Simulation summary

| formula | system | theory | remark | average C–Al bond length (4 bonds of the defect C, 64-site supercell, single k-point) [Å] |
|---|---|---|---|---|
| B3 AlAs | complex of carbon substituting for arsenic and tellurium substituting for arsenic (C_As–Te_As), charge state 0, Cs symmetry | PBEsol at r2SCAN's lattice | further local modes may be missing | 2.016 |